Calculated properties

formula & system & theory & remark & relative energy of the initial configuration (zero: neutral passivated defect alone + gaseous HCl) [eV] \\
\hline
a Ge dangling bond (backed by three O) near the interface of GeO2 on Ge(001) & 3.7 Å into the amorphous GeO2 from interface 2, total charge 0, reaction: Ge-H + HCl → Ge-Cl + H2 & HSE & one path at one site in one model; the reactants have a lower arrangement; not checked against measurements & 0.05 \\